Calculations on a titanium-site vacancy (VTi) in rock-salt TiC with r2SCAN meta-GGA (remark: not checked against measurements) yield a diagonal component of the isotropic elastic dipole tensor, P$_{11}$ = P$_{22}$ = P$_{33}$ (positive for lattice expansion) of -0.6 eV. Calculations on substitutional cadmium (CdPt) in Pt in Fm$\bar{3}$m, no. 225 with DFT (PBEsol) (remark: this method missed its lab check) yield a diagonal component of the isotropic elastic dipole tensor, P$_{11}$ = P$_{22}$ = P$_{33}$ (positive for lattice expansion) of 4.7 eV. Calculations on substitutional rhenium (ReAg) in fcc Ag with DFT (PBEsol) (remark: this method missed its lab check) yield a diagonal component of the isotropic elastic dipole tensor, P$_{11}$ = P$_{22}$ = P$_{33}$ (positive for lattice expansion) of -1.9 eV. With DFT (PBEsol), we obtain for substitutional molybdenum (MoW) in bcc W (remark: this method missed its lab check) a diagonal component of the isotropic elastic dipole tensor, P$_{11}$ = P$_{22}$ = P$_{33}$ (positive for lattice expansion) of -0.7 eV. Calculations on substitutional vanadium in Si-I (lowest-energy configuration for each charge state) with r2SCAN meta-GGA yield an elastic dipole P at charge -1, Fermi level at the valence band maximum, with P$_{ij}$ = P δ$_{ij}$ (positive for expansion of the host) of 3.4 eV. Calculations on nickel-site aluminum (AlNi) in fluorite-type NiSi$_2$ with r2SCAN meta-GGA (remark: not checked against measurements) yield a diagonal component of the isotropic elastic dipole tensor, P$_{11}$ = P$_{22}$ = P$_{33}$ (positive for lattice expansion) of 13.3 eV. With DFT (PBEsol), we obtain for Si on Fe's site in bcc Fe in Im-3m (remark: the same calculation in RPBE missed its lab check) a diagonal component of the isotropic elastic dipole tensor, P$_{11}$ = P$_{22}$ = P$_{33}$ (positive for lattice expansion) of -0.5 eV. With DD-r2SCAN, we obtain for boron-site beryllium (BeB) in BN in F$\bar{4}$3m, no. 216 (lowest-energy configuration for each charge state) (remark: not checked against measurements) an elastic dipole P at charge -1, Fermi level at the valence band maximum, with P$_{ij}$ = P δ$_{ij}$ (positive for expansion of the host) of 7.0 eV. With DFT (PBEsol), we obtain for oxygen at an interstitial site ($\mathrm{O_{i}}$) in B1 ZrN (in the lowest-lying minimum on its diffusion path) (remark: not checked against measurements) a diagonal component of the isotropic elastic dipole tensor, P$_{11}$ = P$_{22}$ = P$_{33}$ (positive for lattice expansion) of 17.8 eV. Calculations on a zinc-site vacancy (VZn) in zinc-blende ZnS in F$\bar{4}$3m, no. 216 (lowest-energy configuration for each charge state) with r2SCAN meta-GGA (remark: not checked against measurements) yield an elastic dipole P at charge -2, Fermi level at the valence band maximum, with P$_{ij}$ = P δ$_{ij}$ (positive for expansion of the host) of -4.4 eV. With RPBE, we obtain for Pd on Al's site in B2 RuAl in Pm-3m (remark: not checked against measurements) a diagonal component of the isotropic elastic dipole tensor, P$_{11}$ = P$_{22}$ = P$_{33}$ (positive for lattice expansion) of 3.5 eV. With r2SCAN meta-GGA, we obtain for nickel-site yttrium (YNi) in CsCl-type NiAl (remark: not checked against measurements) a diagonal component of the isotropic elastic dipole tensor, P$_{11}$ = P$_{22}$ = P$_{33}$ (positive for lattice expansion) of 23.8 eV. Calculations on indium-site platinum (PtIn) in c-In$_2$O$_3$ (lowest-energy configuration for each charge state) with r2SCAN meta-GGA (remark: not checked against measurements) yield an elastic dipole P at charge +1, Fermi level at the valence band maximum, with P$_{ij}$ = P δ$_{ij}$ (positive for expansion of the host) of -5.3 eV. Calculations on scandium-site tantalum (TaSc) in L12 Al$_3$Sc with DFT (PBEsol) (remark: not checked against measurements) yield a diagonal component of the isotropic elastic dipole tensor, P$_{11}$ = P$_{22}$ = P$_{33}$ (positive for lattice expansion) of -3.9 eV. Calculations on sodium at an interstitial site ($\mathrm{Na_{i}}$) in zinc-blende GaAs (in the lowest-lying minimum on its diffusion path) with r2SCAN meta-GGA (remark: this method missed its lab check) yield an elastic dipole P at charge +1, Fermi level at the valence band maximum, with P$_{ij}$ = P δ$_{ij}$ (positive for expansion of the host) of 7.5 eV. Calculations on zinc at an interstitial site ($\mathrm{Zn_{i}}$) in C in Fd$\bar{3}$m, no. 227 (in the lowest-lying minimum on its diffusion path) with HSE06 hybrid DFT (remark: the same calculation in r2SCAN missed its lab check) yield an elastic dipole P at charge +2, Fermi level at the valence band maximum, with P$_{ij}$ = P δ$_{ij}$ (positive for expansion of the host) of 46.5 eV.